Computed values

crystal	case	theory	remark	initial-state Sn 3d binding-energy shift from the perfect crystal (mean over 2 atoms 3.2 Å from the defect's centre) [eV]	initial-state Sn 3d binding-energy shift from the perfect crystal (mean over 3 atoms 3.7 Å from the defect's centre) [eV]
rutile SnO₂	Ti replacing Sn, charge state 0	DFT (r2SCAN)	such values missed their lab check, which had only other elements	0.07	0.00